Formula; Space group; Case; Functional; Remark; Result
H-containing amorphous SiBCN (8 at.% H, simulated as Si₂₈B₂₄N₅₄C₈H₁₀); -; reaction B-N + HBr → B-Br + H-N of one molecule with one B-N bond, local geometry of one site picked for a low-energy final state: 1.47 Å bond from the attacked B (3 N ligands) to the leaving N (bound to 3 B, angles to the bond 96° and 118°); r²SCAN+rVV10; "not checked against measurements; the glass is a bond-switching model; this glass's gap and easiest reactions may be those of defects"; E(pre-reaction complex) − E(empty glass) − E(free molecule) -0.39 eV
the reaction Hf(N(CH3)2)4(NH)* → Hf(N(CH3)2)3(NH)* + N(CH3)2* on Hf/N-terminated HfN(100); -; -; harmonic transition-state theory on RPBE//rev-vdW-DF2; -; "log₁₀ of the forward rate constant kf (s⁻¹) at 200 °C 8.6; log₁₀ of the forward rate constant kf (s⁻¹) at 300 °C 9.4; log₁₀ of the forward rate constant kf (s⁻¹) at 400 °C 10.0; 300 °C reverse rate constant per site at unit coverages, log10(k/s⁻¹) -1.5"
an O vacancy with 2 N in place of 2 O beside it near the interface of amorphous Al2O3 on amorphous InGa3Zn2O8; -; 0.7 Å into the amorphous Al2O3 from interface 1; TASK; "one site in one model; one charge is only metastable; the glass itself may hold the carrier; the defect moves or rebonds away from this site; includes a wider rearrangement of the stack; an unsure charge correction; the same calculation in HSE06 missed its lab check"; (+6/+4) charge transition level above the a-InGa₃Zn₂O₈ VBM -0.56 eV
amorphous InGaZnO_x (In/Ga/Zn molar ratio 2/1/3); -; "H atom (neighbours Zn at 1.62 Å (which has 3 O), In at 1.84 Å (4 O); nearest O at 2.44 and 2.70 Å) at an O vacancy with one H 2.9 Å away (charge 0; as H on metal; the missing O was bonded to 3 In; the metals nearest to the vacant site are In at 2.1 Å, In at 2.5 Å, In at 2.6 Å, Ga at 2.7 Å and Ga at 3.1 Å)"; HSE06 on r²SCAN geometries; "a learned potential made the glass; the structure isn't a minimum in HSE06; it may ionize in a larger cell; this form is never the stable one in HSE06"; s-orbital spin population in the atom's PAW sphere 0.007 electrons
Si₂Cl₆* → 2 SiCl₃* step on the Si-terminated NiSi₂(111) surface at a precoverage of 5.2 CH₂CHCH₂ per nm²; -; A = 1.15 nm²; rev-vdW-DF2; "this method missed its lab check on clean surfaces' barriers; the surface itself rearranges; the layer has a lower arrangement that the search missed; the barrier may be too high, as the path starts above the reactants' lowest state; the layer rearranges into a higher form than its reference, and a lower one may exist; the search may have missed a lower arrangement of the layer; the barrier may be too low, as DFT didn't follow the whole path"; activation energy (Ea) relative to the adsorbed reactant state 6.43 eV
low-cristobalite SiO₂(101) (single-silanol coverage: 4.9 nm⁻²); -; "loss peak (mostly the O-H stretch of weakly hydrogen-bonded OH bonded to Si; the lower in wavenumber of 2 such) in the infrared difference spectrum (after less before, reacting groups only, field normal to the surface, 20 cm-1 line width) of the step O-H* + Si(nPr)Cl3 → O-SiCl3* + C3H8, simulation cell of 1.6 nm²"; r²SCAN+rVV10; "not checked against measurements; the product may have lower forms"; IR band strength lost per cell, taken as that of one line with the same peak amplitude 18 km/mol
reaction Al(C2H5)(acac)* → Al(C2H5)* + acac* on Al/Cu-terminated θ-CuAl2(101); -; acac: acetylacetonate; harmonic transition-state theory on rev-vdW-DF2; this method missed its lab check on barriers; "log₁₀ of the forward rate constant kf (s⁻¹) at 200 °C 0.7; log₁₀ of the forward rate constant kf (s⁻¹) at 300 °C 3.2; log₁₀ of the forward rate constant kf (s⁻¹) at 400 °C 5.0; 300 °C reverse rate constant per site at unit coverages, log10(k/s⁻¹) 7.4"
MgZn₃Se₄; No. 215; Ag-for-Zn substitution (Ag_Zn), atomically ordered alloy; r²SCAN with HSE06 band edges + a polaron self-interaction correction; "less sure for a partly filled d or f shell; may be too deep; the host's gap may be too narrow; this method missed its lab check"; "trap level Et − Ev (-1/0) 0.86 eV; trap depth Ec − Et (-1/0) 1.77 eV"
polar Pca2₁ phase of ZrO₂ with 6.25 cat.% Mg and 6.25 cat.% W; -; unstressed, disorder represented by a single Zr₂₈Mg₂W₂O₆₄ quasirandom cell; r²SCAN+rVV10; not checked against measurements; average ion-clamped dielectric constant ε∞ 5.09
HfZrO₄; No. 7; pair made of an Al-for-Hf substitution and a W-for-Hf substitution (Al_Hf–W_Hf), polar orthorhombic phase, Hf and Zr in alternate (001) planes, charge -2, spin 3/2, about C1 symmetry, nucleus: O with 1 Al at 1.87 Å and 2 Zr at 2.01 to 2.15 Å, 3.06 Å from the atom with the most spin; HSE06; -; "¹⁷O isotropic hyperfine coupling constant -4.88 MHz; axial component of the ¹⁷O hyperfine tensor, (A∥ − A_iso)/2 -1.31 MHz; ¹⁷O quadrupolar coupling constant CQ -1.25 MHz; η 0.72; Voronoi spin population of the atom 0.036 electrons; s-orbital spin population in the atom's PAW sphere 0.002 electrons"
the reaction RhH(CO)4* → RhH(CO)3* + CO* on Rh(111) precovered with 9.9 H per nm²; -; 1.01 nm² cell; r²SCAN+rVV10//rev-vdW-DF2; "the same calculation in rev-vdW-DF2 missed its lab check on clean surfaces' barriers; the clean surface was searched harder than the layer; the slab's lower magnetic state isn't used"; transition-state energy relative to that on the clean surface, both referenced to the gas phase 0.16 eV
atomic H adsorbed on IrSi(011) (indexed with b < a < c, Si termination) pre-dosed to 10.2 H per nm²; -; A = 1.57 nm²; rev-vdW-DF2; -; "q_Bader(ads) -0.08 e; adsorption-induced work function change -0.02 eV; highest unscaled harmonic adsorbate frequency ω_max 2094 cm⁻¹"
diamond cubic Si; Fd-3m; Sn on Si's site next to interstitial Cu, charge 0, spin 1/2, about C2v symmetry, nucleus: Sn with 4 Si at 2.53 to 2.59 Å and 1 Cu at 2.77 Å, part of the defect, 2.77 Å from the atom with the most spin; PBEsol on HSE06 geometries; "probably depends on the cell's size; the isotropic part lacks core polarization"; "isotropic component of the tin-119 hyperfine tensor -240 MHz; anisotropic ¹¹⁹Sn hyperfine coupling constant b (A∥ = a + 2b) 0.08 MHz"
2-atom rhenium nucleus on the clean monoclinic HfO₂(1̄11) surface; -; minimum-energy configuration found, non-reacted with the surface; HSE06+D3(BJ)//r²SCAN+rVV10; "the same calculation in r2SCAN+rVV10 missed its lab check; rests on an intact structure that is metastable against reacting with the surface"; "energy released per atom when isolated adatoms aggregate into the cluster (positive if exothermic) 1.46 eV; energy to remove one atom from the cluster as an isolated adatom 2.91 eV; per-atom atomization energy of the supported cluster, to free atoms and the bare surface 3.20 eV"
F on O's site in amorphous In-Ga-Zn oxide (In:Ga:Zn = 1:1:2); -; at an O site originally bonded to Zn at 1.97 Å, In at 2.12 Å, In at 2.17 Å, In at 2.30 Å, Fermi level at the conduction band minimum, against ½F2 and ½O2; HISS; "a learned potential made the glass; not checked against measurements; one site in one model"; E^f (q = +1) -0.19 eV
a 5-atom Ta cluster on monolayer MoSe2; -; lowest heaped or upright form; r²SCAN+rVV10; -; "minimum Ta–Ta distance within the cluster 2.54 angstrom; minimum distance to surface Se atoms 2.51 angstrom; Σq_Bader over the cluster atoms 2.05 e; Hirshfeld-partitioned net spin moment on the supported cluster 1.4 μ_B; adhesion energy relative to the free cluster frozen in its supported geometry (positive = bound) 4.75 eV"
the reaction Ni(dmap)2* → Ni(CH3N(CH3)CH2C(CH3)O)(dmap)* + H* on Al/Ni-terminated NiAl(110) precovered with 4.9 Al(CH3) per nm²; -; 1.64 nm² cell, dmap: 1-dimethylamino-2-propoxide; RPBE//rev-vdW-DF2; "this method puts whole depositions too far uphill; the layer rearranges into a higher form than its reference, and a lower one may exist; an adsorbed state may be short-lived; close to its periodic image, so may depend on the cell's size"; energy of reaction with all species adsorbed separately 2.02 eV
wurtzite AlN carrying Si on the cation sublattice at 2.08% site occupancy and C on the anion sublattice at 2.08% site occupancy; -; 0 GPa, one Al₄₇SiCN₄₇ quasirandom supercell, spatially uniform +P to −P switching through P6_3/mmc; r²SCAN+rVV10; -; "volume per cation at the transition state 19.55 Å^3; transition-state c/a ratio 1.297; theoretical energy gap (at the transition state) 3.86 eV"
the reaction NiCp2(g) + 5 N2H4(g) → Ni(s) + 10 HCN(g) + 10 H2(g); -; -; RPBE//rev-vdW-DF2; this method missed its lab check, putting depositions too far uphill; "electronic energy of reaction 7.99 eV; free energy of reaction, ΔGr, at 200 °C and a partial pressure of 1 bar for each gas -4.24 eV; free energy of reaction, ΔGr, at 300 °C and a partial pressure of 1 bar for each gas -6.21 eV; free energy of reaction, ΔGr, at 400 °C and a partial pressure of 1 bar for each gas -8.20 eV"
(Na, Sc) co-doped layered hexagonal ZnO with 8.33% Na and 8.33% Sc on the cation sites, layers held flat; -; unstressed, disorder represented by a single Zn₄₀Na₄Sc₄O₄₈ quasirandom cell; r²SCAN+rVV10; -; "effective coordination number of O 4.4; mean bond distance of O to its bonded neighbours 2.040 angstrom"
Ga vacancy with added 2 H near the interface of pseudomorphic Al0.25Ga0.75N on GaN(0001); -; 4.2 Å into the Al0.25Ga0.75N from interface 1, the Ga face, (0001), of GaN against Al0.25Ga0.75N; HISS; "one site in one model; a broken-symmetry spin state; the same calculation in HSE06 missed its lab check"; thermodynamic charge transition level ε(+1/0) referenced to the GaN valence band maximum 1.10 eV
GaAl₃P₄; No. 215; W at an interstitial site (Wᵢ), atomically ordered alloy; HSE06; "a lower state may be missing; this method missed its lab check on levels"; "zero-phonon transition energy for hole capture by the q = 0 defect 1.29 eV; Franck–Condon shift for hole capture at charge 0 0.15 eV; average phonon energy for hole capture in charge state 0 45 meV; Huang–Rhys factor S (lower bound, hole capture, q = 0) 3.3; classical nonradiative hole-trapping barrier (defect charge 0 before capture) 2.20 eV; free-to-bound emission peak (radiative hole capture, initial q = 0) 1.14 eV"
amorphous InGaZnO4 with 6.9 OH per nm²; -; band of the Al-O stretch of OH bonded to Al and In (one mode per cell) at the reacting site before the step O-AlCl2* + H2O → O-AlCl(OH)* + HCl (earlier: AlCl3 monomer binds at O-H and loses Cl as HCl), 1.2 nm² cell; rev-vdW-DF2; one small patch, and a learned potential made the glass; mean bond distance of the stretching bonds 1.801 angstrom
first saddle point on the reaction path for Ti–O bond rupture by HCl in water-solvated Ti(OH)F₂-OTi(OH)₃ (cluster model for TiO₂); -; "3 further explicit waters, etchant at 1 mol/L, its parts already together, a path on which the metal first binds the new group; at this point: Ti-Cl forms"; ωB97M-V/SMD//B3LYP-D4; the vibrations don't confirm a saddle; "Ti–O(leaving group) Wiberg bond index 0.42; IAO atomic charge at the Ti centre 1.47 e; net atomic charge of the leaving O from IAO population analysis -0.77 e; Ti-Cl Wiberg bond order (forming bond) 0.08"